## MgO (Fm-3m), Li on Mg's site next to Na on Mg's site, in its lowest form at each charge
HSE06 hybrid DFT results
remark: the supercell may bias an open shell's anisotropy; not checked against measurements
lower bound over defect orientations of the formation energy change per unit tensile biaxial strain in the (001) plane, charge -1, Fermi level at VBM: -100 meV/%
largest (most positive) strain derivative of the formation energy among defect orientations, (001) biaxial tension, charge state -1, Fermi level at the valence band maximum: -79 meV/%
rate of change of the formation energy with uniaxial-stress tensile strain along [110], q = -1, Fermi energy at the valence band edge, lowest value over orientations: -66 meV/%
max. dE_f/dε over orientations (uniaxial stress ∥ [110], tensile ε > 0, q = -1, EF = E_VBM): -17 meV/%

## As1 In1 (F-43m), in shear on (110) along [1-10], other stresses relaxed
r2SCAN meta-GGA results
minimum acoustic wave modulus ρv_min² (38.5% shear strain): 1.8 GPa